Computed values

Compound	Method	Remark	Gibbs free energy of reaction at 100 °C and 1 bar [kJ/mol]	Gibbs free energy of reaction at 200 °C and 1 bar [kJ/mol]	Gibbs free energy of reaction at 300 °C and 1 bar [kJ/mol]	Gibbs free energy of reaction at 400 °C and 1 bar [kJ/mol]
gas-phase reaction of Ru(CH₂CHCHCH₂)(CO)₂ with SiH₂Cl₂ giving the oxidative-addition product RuH(CH₂CHCHCH₂)(SiHCl₂)(CO)₂	ωB97M-V//ωB97X-D3(BJ)	this method missed its lab check on transition metals' reaction enthalpies; a species has a lower, rearranged form; the bond is only partly broken in the product	-69.5	-50.1	-30.8	-11.6